Ba2Ag(PO4)2 (C2/m); HSE06; max abs(m) in Ag atomic spheres: 0.52 μB
Eu2MgTaO6 (#14); r2SCAN; saturation magnetization: 1.23 T; spin polarization at the Fermi level: 100 %
RaHgF5 (#71); r2SCAN; mean Bader effective charge Q_B of Ra: 1.82 e; mean Bader effective charge Q_B of Hg: 1.61 e; mean Bader effective charge Q_B of F: -0.69 e
K2MnCl2F2 (#139); r2SCAN+U; shear elastic modulus: 17.9 GPa; Young's modulus E: 45.6 GPa; Poisson's coefficient ν: 0.27; crystallographic density D_x: 2.79 g/cm^3; bulk modulus: 32.0 GPa; A_U: 1.3
NaLi4ReO6 (#12); HSE06; theoretical minimum vertical gap between the valence and conduction bands: 3.71 eV; theoretical band gap including spin-orbit coupling: 3.63 eV; theoretical smallest same-k valence-to-conduction gap with SOC: 3.63 eV
CuCr2PuO8 (Cmmm); r2SCAN+U; imaginary part of the interband dielectric function at 0.5 eV: 14; imaginary part of the interband dielectric function at 0.75 eV: 4.6; imaginary part of the interband dielectric function at 1 eV: 6.5; imaginary part of the interband dielectric function at 1.25 eV: 12; imaginary part of the interband dielectric function at 1.5 eV: 7.4; imaginary part of the interband dielectric function at 2 eV: 4.5
Zr3NiPtAuAl3 (#174); r2SCAN; elastic tensor component C11: 228 GPa; elastic tensor component C12: 97.3 GPa; elastic tensor component C13: 131 GPa; elastic tensor component C33: 195 GPa; elastic tensor component C44: 97.6 GPa
SrCeP2 (R-3m); HSE06; theoretical bandgap energy: 1.19 eV
BaAu6Ga (#166); r2SCAN; total DOS at the Fermi energy calculated with SOC: 0.24 per eV per atom
Cu3Cr(PO4)4 (#6); r2SCAN; ΔE_f: -1.77 eV atom⁻¹
CaNTe (#14); r2SCAN+rVV10; K/G: 1.64; longitudinal elastic wave velocity (v_l): 3.62 km/s; transverse sound velocity: 2.10 km/s; average sound velocity: 2.33 km/s; Debye temp.: 224 K; κ_min: 0.46 W/m·K
CuAuSn2Se4 (#42), Sn-119 Moessbauer spectrometry; r2SCAN+rVV10; Sn IS vs. CaSnO3 or SnO2: 2.92 mm/s; ΔE_Q(Sn): 0.34 mm/s; principal EFG component V_zz at the Sn site: -4.06 ×10²¹ V/m²; η_Q(Sn): 0.24
VFeNiRh (#47); r2SCAN; elastic tensor component C11: 279 GPa; elastic tensor component C12: 153 GPa; elastic tensor component C13: 159 GPa; elastic tensor component C22: 339 GPa; elastic tensor component C23: 150 GPa; elastic tensor component C33: 285 GPa
CsPuBr2Cl6 (#2); r2SCAN+U; average Bader volume of Cs: 39.0 Å³; average Bader volume of Pu: 16.7 Å³; average Bader volume of Br: 37.0 Å³; average Bader volume of Cl: 34.4 Å³
LaPd8P2 (#12); r2SCAN; occupation n_3p per P atom: 3.4; occupied P 3p band center relative to the Fermi level: -5.09 eV
selenium monosulfide (#5); r2SCAN+rVV10; K/G: 1.87; longitudinal elastic wave velocity (v_l): 2.54 km/s; transverse sound velocity: 1.42 km/s; average sound velocity: 1.58 km/s; Debye temp.: 157 K; κ_min: 0.33 W/m·K
Ti5Al (#189); r2SCAN; NN Ti–Ti separation: 2.79 angstrom; Ti–Al nearest-neighbor distance: 2.82 angstrom
TiNb2Rh3 (#65); r2SCAN; principal EFG component V_zz at the Ti site: 1.02 ×10²¹ V/m²; η_Q(Ti): 0.16; magnitude of the Ti quadrupole coupling constant: 6.12 MHz; highest-frequency Ti NQR line: 1.31 MHz
VNi5Zn4 (#123); r2SCAN; reflectance (λ = 450 nm): 48 %; reflectance (λ = 550 nm): 58 %; reflectance (λ = 633 nm): 62 %; reflectance (λ = 650 nm): 62 %
Y4Rh3Au (#123); r2SCAN; ΔE_f: -0.88 eV atom⁻¹
Ag2Te (Pmmn); r2SCAN; reflectance (λ = 450 nm): 38 %; reflectance (λ = 550 nm): 38 %; reflectance (λ = 633 nm): 39 %; reflectance (λ = 650 nm): 39 %
SrCa2Ag2 (I4/mmm); r2SCAN; principal EFG component V_zz at the Sr site: -0.44 ×10²¹ V/m²; η_Q(Sr): 0.00; magnitude of the Sr quadrupole coupling constant: 3.25 MHz; highest-frequency Sr NQR line: 0.542 MHz; principal EFG component V_zz at the Ca site: -0.36 ×10²¹ V/m²; η_Q(Ca): 0.00
TlCuThSe3 (#63); r2SCAN+rVV10; elastic tensor component C44: 3.6 GPa; elastic tensor component C55: 25.4 GPa; elastic tensor component C66: 23.3 GPa
CaZnSnAs2 (#36), Sn-119 Moessbauer spectrometry; r2SCAN; Sn IS vs. CaSnO3 or SnO2: 2.75 mm/s; ΔE_Q(Sn): 1.26 mm/s; principal EFG component V_zz at the Sn site: -15.1 ×10²¹ V/m²; η_Q(Sn): 0.06
Rb2AsBr5 (#107); r2SCAN+rVV10; mean Bader effective charge Q_B of Rb: 0.86 e; mean Bader effective charge Q_B of As: 1.02 e; mean Bader effective charge Q_B of Br: -0.55 e
YPt4Cu (#216); r2SCAN; imaginary part of the interband dielectric function at 0.5 eV: 40; imaginary part of the interband dielectric function at 0.75 eV: 41; imaginary part of the interband dielectric function at 1 eV: 44; imaginary part of the interband dielectric function at 1.25 eV: 40; imaginary part of the interband dielectric function at 1.5 eV: 25; imaginary part of the interband dielectric function at 2 eV: 24
K6U5V2O23 (#14); r2SCAN shifted to the HSE06 gap; optical absorption edge at 1 μm⁻¹ (direct transitions only): 3.83 eV; theoretical absorption edge offset above E_g: 0.05 eV; optical absorption edge at 10 μm⁻¹ (direct transitions only): 4.52 eV; α_direct at λ = 589 nm: 0.00 per μm; maximum theoretical PV efficiency for a 0.5-micrometer-thick absorber (direct absorption only): 0.2 %
Ce2PuO4Se (#123); r2SCAN+U; absolute value of the spin moment μ_S at the Ce site (SOC included): 0.84 μB; absolute value of the spin moment μ_S at the Pu site (SOC included): 3.63 μB
Rb2PuO2Cl4 (#12); r2SCAN+U; μ_Pu: 1.63 μB; μ_O: -0.11 μB
HfTiMo (#38); r2SCAN; PDOS(E_F) of hafnium 5d orbitals per eV per atom of Hf: 1.21; PDOS(E_F) of titanium 3d orbitals per eV per atom of Ti: 1.28; PDOS(E_F) of molybdenum 4d orbitals per eV per atom of Mo: 0.56
PbPdNpO6 (#163); r2SCAN; electron effective mass in the ab plane: 2.8 m₀; m_e* along c: 9.6 m₀
Y4CoRh (#15); r2SCAN; Y–Co nearest-neighbor distance: 2.81 angstrom; Y–Rh nearest-neighbor distance: 2.83 angstrom